DFT results

Formula, Symmetry, System, Theory, Remark, Result
orthorhombic calcium monosilicide, Cmcm, "random vacancies on the Si sublattice, defect-to-lattice-site ratio 6.2:100, corresponding to 12% of the silicon positions", DFT (PBEsol), -, crystallographic density Dx 2.32 g/cm^3; volume change relative to the perfect crystal with the same number of lattice sites (uncertainty at least 0.5 percentage points) 0.4 %
dissociative electron capture by VCl3(NCO) in the gas phase giving VCl3 + NCO⁻, -, -, r²SCAN-D4//ωB97X-D3(BJ), not checked against measurements, thermodynamic threshold (T = 0 K) 0.19 eV
transition state of the gas-phase silylation TiCpCl3 + Si2H6 → Ti(SiH3)CpCl2 + SiH3Cl, -, singlet PES, ωB97X-D3(BJ), -, Si-Cl distance (forming bond) 2.38 Å; MBO(Si···Cl) for the bond being formed 0.53
monoclinic hafnium oxide, -, "C_{O}-C_{O} complex, charge +1, spin 1/2, on the O site with 3 Hf at a mean 2.08 Å and the O site with 3 Hf at a mean 2.08 Å, about C1 symmetry, nucleus: Hf with 6 O at 2.05 to 2.21 Å and 1 C at 2.36 Å, 2.36 Å from the atom with the most spin", HSE06 hybrid DFT, "hardly checked against measurements for such a metal; the orbital term is left out, and may be large; the isotropic part lacks core polarization", ¹⁷⁷Hf A-tensor eigenvalue of smallest magnitude -6.10 MHz; intermediate-magnitude principal value of the ¹⁷⁷Hf hyperfine tensor -12.0 MHz; ¹⁷⁷Hf principal hyperfine coupling constant (largest in magnitude) -12.6 MHz